Computed values

r²SCAN predicts that Cd on InGaAs2(110) has an interface energy of 0.466 J/m².
r²SCAN gives Ge(110) covered by Cd an interface energy of 0.637 J/m².
r²SCAN predicts that Si(111) covered by MoSi₂, with segregated Sb has an interface energy of 1.73 J/m².
r²SCAN gives CdS(101̄0) covered by Ru₂Si an interface energy of 1.28 J/m².
r²SCAN gives InAlAs₂(001) covered by Mg an interface energy of -0.203 J/m².
r²SCAN predicts that Ge(110) covered by In has an interface energy of 0.405 J/m².
r²SCAN predicts that Ge(111) covered by PdGe has an interface energy of 0.933 J/m².
r²SCAN predicts that Ga₂AsSb(110) covered by Pd has an interface energy of -2.10 J/m².
r²SCAN predicts that AlGaSb₂(110) covered by Cr₃Si has an interface energy of 1.87 J/m².
r²SCAN gives α-FeSi2 on Ge(001) an interface energy of 1.67 J/m².
r²SCAN predicts that Sb on ZnSe(001) has an interface energy of 0.687 J/m².
r²SCAN predicts that Si(100) covered by YSi has an interface energy of 0.922 J/m².